First-principles data

[r2SCAN meta-GGA] KScO2 [R-3m]: B_0 = 109 GPa
[r2SCAN meta-GGA] Ca2 In1 N4 P1 [#82]: shear modulus = 33 GPa, Young's modulus = 89 GPa
[r2SCAN meta-GGA] Ir1 La2 O6 (1 0 2) surface [#19]: γ_surf = 0.93 J/m²
[r2SCAN+U+rVV10] CrOF [Pmn21]: B_0 = 177 GPa
[r2SCAN meta-GGA] B1 Br3 Y3 (1 1 0) surface [#214]: γ_surf = 0.53 J/m²
[r2SCAN0] NaBa3Mg8(PO4)8 [P-1]: E_form = -2.87 eV atom⁻¹
[r2SCAN meta-GGA] Bi1 Ca2 F2 [#139]: E_form = -2.94 eV atom⁻¹
[r2SCAN+rVV10, with faces that a learned potential relaxed and DFT didn't] defect chalcopyrite ZnIn2Te4: 5 nm particle formation energy from slabs optimized with a machine learning potential rather than DFT = -0.327 eV atom⁻¹
[r2SCAN meta-GGA] Nb5 Se4 (2 1 0) surface [#87] (remark: perhaps lowered by a distortion): γ_surf = 0.70 J/m²
[HSE06 hybrid DFT] Ba3SnO5 [P4/ncc]: magnetic moment per atom = 0.00 μ_B/atom
[RPBE] B4 Pr2 Rh5 (0 1 0) surface [#69]: non-dissociative N2 adsorption energy with the RPBE functional = -0.77 eV
[r2SCAN meta-GGA] Mg3 S4 Zn1 [#31]: clamped-ion permittivity ε_∞ computed with the r2SCAN functional = 4.10
[r2SCAN+rVV10] O1 Pb1 Sc3 [#221]: B_0 = 106 GPa
[r2SCAN meta-GGA] chalcopyrite MgSiAs2, neutral Mg monovacancy, Mg-rich: defect formation energy = 3.64 eV
[r2SCAN meta-GGA] Al1 Ga2 P3 [#119]: cell volume per atom = 20.4 Å^3/atom
[r2SCAN meta-GGA] Mo1 Nb3 (1 1 0) surface [#225]: γ_surf = 2.42 J/m²
[r2SCAN meta-GGA] Ir1 Mn3 Nb2 (10-12) surface [#194]: γ_surf = 2.47 J/m²
[r2SCAN meta-GGA] B2 Ba1 Mn1 O5 [#14], neutral O monovacancy: total magnetic moment change ΔM upon vacancy formation = 0.00 μ_B
[G₀W₀@r2SCAN] spinel Ni2GeO4, start: r²SCAN: QP gap E_g from r2SCAN-based G0W0 = 3.65 eV, G0W0/r2SCAN lowest spin-allowed direct bandgap = 3.65 eV, CBM spin splitting (G0W0, r²SCAN starting point) = 0.00 eV, VBM spin splitting from G0W0 with an r2SCAN starting point = 0.00 eV
[derived from HSE06, and from the study of doping limits (r2SCAN+rVV10, against HSE06's band edges)] Sc2 Sn1 Te4 [#62]: width of the Fermi-level window between the doping limits = 0.66 eV
[r2SCAN meta-GGA] Cu1 Pd1 Zn3 (0 0 1) surface [#107]: γ_surf = 1.18 J/m²
[r2SCAN meta-GGA] In7 Pt2 Zr1 (1 0 0) surface [#139]: work function = 4.43 eV
[r2SCAN meta-GGA] Cr1 In3 O6 [#148] (remark: the magnetic order is undecided): largest local moment = 2.45 μ_B, saturation magnetic polarisation J_s = 0.00 T, energy gain of the FM state over the most stable alternative spin configuration = -2 meV per magnetic atom
[r2SCAN meta-GGA] Al24 O48 Ti1 Y7 [#5]: density = 4.09 g/cm³, energy above the convex hull of competing phases = 54 meV/atom, cohesive energy E_c = 6.61 eV atom⁻¹